Compound & Space group & Case & Theory & Remark & WF [eV] \\
\hline
tetragonal Al2Co3Si & #123 & (110) surface, film thickness 5.9 Å & HISS & doubtful: the result may owe much to the strain of another method's geometry & 4.61 \\